DFT results

Compound & Symmetry & Case & measured & Theory & Calculated band-gap energy [eV] \\
\hline
Zr3Se2S4 & P-1 & +1% biaxial strain in the (001) plane, other dimensions held & - & TASK & 1.46 \\
cassiterite (tin(IV) oxide) & - & (001)-plane biaxial strain: +2% & unstrained SnO2 (rutile, P42/mnm): band gap 3.5 eV & PBE & 0.50 \\